Simulation summary

- CaKCl₃ (Cmcm), Bi substitutional on Ca, 1 in 6: HSE (remark: doubtful: it includes the strain energy of another functional's geometry) substitution energy 6.15 eV
- Al₂ScB₃N₆ (Cm), Sn substitutional on Al (site 2 of 2), 1 in 6: HSE substitution energy 6.49 eV
- TlPd₃H (Pm-3m), Pb substitutional on Tl, 1 in 7: r²SCAN substitution energy -0.02 eV
- CuAgS (Cmcm), Se substitutional on S, 1 in 8: DFT-LDA (remark: doubtful: it includes the strain energy of another functional's geometry) substitution energy 0.46 eV
- B1 MgSe, Ca substitutional on Mg, 1 in 27: SCAN (remark: doubtful: it includes the strain energy of another functional's geometry) substitution energy -1.45 eV
- ferroelectric NbLiO₃, Bi substitutional on Nb, 1 in 8: SOGGA (remark: doubtful: it includes the strain energy of another functional's geometry) substitution energy 6.84 eV
- Al₂In₆P₅As₃ (P1), Sn substitutional on P (site 3 of 5), 1 in 10: PET-OMat-S (machine-learned potential) substitution energy 1.48 eV
- PdRhSc₂ (P4/mmm), Li substitutional on Pd, 1 in 8: MACE-MPA-0 (machine-learned potential) substitution energy 1.72 eV
- Bi₂CaO₄ (C2/m), Sb substitutional on Bi, 1 in 8: r²SCAN substitution energy -0.38 eV
- Ca3MgO4 (Pmmm), Li substituting for Mg, 1 in 4: HSE (remark: doubtful: it includes the strain energy of another functional's geometry) substitution energy 3.98 eV
- B4PAsSb2 (Pmm2), Te substituting for As, 1 in 8: HSE (remark: doubtful: it includes the strain energy of another functional's geometry) substitution energy 2.24 eV
- ZnInYS₃ (Cmcm), Cd substitutional on Zn, 1 in 6: r2SCAN+rVV10 substitution energy 0.57 eV
- InSrBa₂ (P4mm), Cs substitutional on Ba (12-fold site), 1 in 16: r2SCAN+D4 substitution energy 0.46 eV
- PtRh₇ (Fm-3m), Pd substitutional on Pt, 1 in 4: PET-OMat-S (machine-learned potential) substitution energy 0.41 eV
- MnP-type PdSi (Pnma), Ni substitutional on Pd, 1 in 16: MACE-MPA-0 (machine-learned potential) substitution energy 0.27 eV
- Li₃H₃N₂ (Pm), S substitutional on N (4-fold site), 1 in 8: MACE-MPA-0 (machine-learned potential) substitution energy -1.50 eV
- Au4InBiSb2 (I4/mmm), Pb substituting for Bi, 1 in 4: r2SCAN+SOC substitution energy -0.22 eV
- zinc-blende BeSe (F-43m), Co substitutional on Be, 1 in 16: PET-OMat-S (machine-learned potential) substitution energy 1.94 eV
- Hf3AlN (Cmcm), Co substituting for Al, 1 in 6: PET-OMat-S (machine-learned potential) substitution energy 0.36 eV
- AgRhMg₅ (P4/mmm), Ru substitutional on Rh, 1 in 4: r2SCAN+rVV10 substitution energy 1.43 eV
- Sn₃AuPd₁₂ (P4/mmm), Co substitutional on Pd (site 2 of 5), 1 in 24: GGA-PBEsol substitution energy 1.12 eV
- TiYNO₂ (I2₁2₁2₁), S substitutional on N, 1 in 8: r2SCAN+D3(BJ)-ATM substitution energy 1.77 eV
- antiperovskite Ca₃GeN, Pb substitutional on Ge, 1 in 8: HSE substitution energy -0.32 eV
- TiSi₂ (P3₂12), Sn substitutional on Ti, 1 in 9: PET-MAD-S 1.6 (machine-learned potential) substitution energy 4.50 eV
- tetragonal TiSrO₃ (I4/mcm), Si substitutional on O (4-fold site), 1 in 24: SOGGA substitution energy 10.35 eV
- AlInP₂ (Pm), Si substitutional on P (site 1 of 6), 1 in 12: WC (remark: doubtful: it includes the strain energy of another functional's geometry) substitution energy 1.87 eV
- Al₉LaCa₂ (R-3m), Ba substitutional on La, 1 in 4: r2SCAN+SOC (remark: doubtful: it includes the strain energy of another functional's geometry) substitution energy 1.09 eV
- cubic elpasolite InKCs₂Cl₆, Pb substitutional on In, 1 in 4: r²SCAN substitution energy 2.09 eV
- Al₂In₂BAs₅ (R3m), Pb substitutional on In (site 2 of 2), 1 in 8: r2SCAN+rVV10 substitution energy 1.49 eV
- Cr₄TaTi (F-43m), Nb substitutional on Ti, 1 in 4: HSE substitution energy 0.28 eV
- Na₃Fr₂I₅ (C2/m), Mg substitutional on Na (6-fold site), 1 in 9: r²SCAN substitution energy 2.47 eV
- MnCr₃Hf₂ (R-3m), Ta substitutional on Hf, 1 in 8: MACE-MPA-0 (machine-learned potential) substitution energy 0.00 eV